Simulation summary

formula, symmetry, theory, result
monoclinic Sn6Cu5Au, C2/m, PET-MAD-S 1.6 (machine-learned potential), lowest optical phonon at the zone centre (negative if imaginary) 38.45 cm⁻¹
tetragonal Pb2Sc2Mg, P4/mbm, SevenNet-l3i5 (machine-learned potential), lowest optical phonon at the zone centre (negative if imaginary) 48.18 cm⁻¹
tetragonal Ru4MoHf5, P4/mmm, GGA-PBEsol, lowest optical phonon at the zone centre (negative if imaginary) 49.03 cm⁻¹
trigonal In2AuPd, P-3m1, MACE-MPA-0 (machine-learned potential), lowest optical phonon at the zone centre (negative if imaginary) 75.84 cm⁻¹
monoclinic AuKTeSe2, C2/c, PET-OMat-S+D3(BJ) (machine-learned potential), lowest optical phonon at the zone centre (negative if imaginary) 31.06 cm⁻¹
monoclinic ZrHfCd2N4, P2/m, GGA-PBEsol, lowest optical phonon at the zone centre (negative if imaginary) 65.08 cm⁻¹; mean electronic relative permittivity 9.894; long-wavelength refractive index (mean over directions) 3.145
rhombohedral ZnBeSeTe, R3m, PET-MAD-S 1.6 (machine-learned potential), lowest optical phonon at the zone centre (negative if imaginary) 66.01 cm⁻¹
CoAl6, R-3m, EAM (force field), lowest optical phonon at the zone centre (negative if imaginary) 55.42 cm⁻¹